Computed values

We ran GGA-PBEsol on Ba2NiB2O6 [C2/m] and found that its mean atomic volume is 12.1 Å3/atom. When a selenium-for-sulfur substitution (Se_{S}) in Ti₅As₂S [Pbam] (1-in-4 replacement) is calculated with GGA-PBEsol, the energy of substitution is 1.23 eV. We ran r²SCAN on a neutral cobalt-on-titanium antisite defect (Co_{Ti}) (site 2 of 3) in ScTi₅Co₆ [Immm] (24-atom simulation cell) and found that its mean outward displacement of first-shell atoms from the defect site is 0.035 Å and its maximum displacement of a host atom from its unrelaxed position is 0.096 Å. We ran r²SCAN+SOC on a gallium-for-germanium substitution (Ga_{Ge}) (4-fold site) in Sr₂MgRh₄Ge₃ [C222] (1-in-9 replacement) and found that its electronic DOS in a window of about ±0.4 eV centered on the Fermi energy is 0.390 states/eV per atom. We ran EAM (force field) on Ta6WMo [I4/mmm] and found that its mean atomic volume is 17.3 Å3/atom. When a germanium-for-bismuth substitution (Ge_{Bi}) in LaBiO₄ [P2₁/c] (1-in-4 replacement) is calculated with r²SCAN, the unit-cell edge length a is 7.786 Å, the unit-cell parameter b is 5.669 Å, the unit-cell parameter c is 7.945 Å, the ⟨d_NN⟩ (dopant site, 6-fold coordination) is 1.930 Å and the relative change in volume per atom is -3.454 %. We ran DFT-LDA on the (0001) surface of Au2Ga2Sb [P63/mmc] (19.2 Å film) (remark: doubtful: it includes the strain energy of another functional's geometry) and found that its surface formation energy is 0.84 J m-2. We ran HSE on a (101) slab of Hf₅Fe₄Al [P4/mmm] (12.2-Å-thick slab) and found that its electronic DOS in a window of about ±0.2 eV centered on the Fermi energy is 0.347 states/eV per atom and its max. atomic spin moment m_s is 2.805 Bohr magnetons. When a (112̄0) slab of ordered Zr₀.₅Ti₀.₅As [P3̄m1] (7.4-Å-thick slab) is calculated with HSE (remark: doubtful: it includes the strain energy of another functional's geometry), the surface formation energy is 1.48 J m-2. When a (110) slab of Fe₂Al [I4₁/amd] (5.0-Å-thick slab) is calculated with GGA-PBEsol, the calculated energy band gap is 0.00 eV. When a (001) slab of Mg₄CuGa [C2/c] (9.5-Å-thick slab) is calculated with r²SCAN, the electronic DOS in a window of about ±0.2 eV centered on the Fermi energy is 0.404 states/eV per atom. When a (001) slab of Pd₃AuSn [C2/c] (6.9-Å-thick slab) is calculated with r²SCAN, the surface formation energy is 1.11 J m-2.